crystal	symmetry	system	theory	remark	formation energy [eV]	measured
AlF3	Cmcm	neutral Al vacancy (site 1 of 2), 24-atom cell, F-rich	PBEsol	-	3.65	-
monoclinic GeSi11	Cm, #8	neutral silicon vacancy (site 9 of 11), in the silicon-rich limit, using a cell of 36 atoms	PBE	doubtful: it includes the strain energy of another functional's geometry	3.21	-
spinel iron thiochromite	Fd-3m, #227	neutral iron vacancy, 28-atom supercell, elemental reference states	PBEsol	-	0.64	-
tetragonal HfZr2TiO8	I-4, #82	neutral zirconium vacancy (4-fold site), 24-atom supercell, elemental reference states	SevenNet-l3i5+D3(BJ) (machine-learned potential)	-	15.98	-
trigonal HfPtSe2Te2	P3m1, #156	neutral hafnium vacancy, 24-atom supercell, elemental reference states	LDA	doubtful: it includes the strain energy of another functional's geometry	4.57	-
trigonal CdZn5S6	P3m1, #156	neutral zinc vacancy (site 1 of 5), 36-atom supercell, elemental reference states	PET-OMat-S+D3(BJ) (machine-learned potential)	-	3.94	-
monoclinic barium disulfide	C2/c, #15	neutral oxygen interstitial, in the sulfur-rich limit, using a cell of 24 atoms	PBE	-	-1.11	-
monoclinic Mg2GeSiN4	Pc, #7	neutral germanium-on-silicon antisite, 32-atom supercell, elemental reference states	PBE	-	2.37	-
Remeika phase La3Co4Sn13	-	neutral tin-on-cobalt antisite, 40-atom supercell, elemental reference states	LAK	doubtful: it includes the strain energy of another functional's geometry	3.52	-
C14 W2Ni3Si	-	neutral tungsten vacancy, 36-atom supercell, elemental reference states	r2SCAN	-	3.06	-
Cu	Fm-3m	neutral Cu vacancy, 27-atom cell, from the pure elements	PBEsol	-	1.26	Cu (Fm-3m): vacancy formation energy = 1.17 eV (monovacancy, trapping model analysis, positron annihilation)
rhombohedral SrHfSb2	R-3m, #166	neutral antimony vacancy, 28-atom supercell, elemental reference states	r2SCAN	-	3.27	-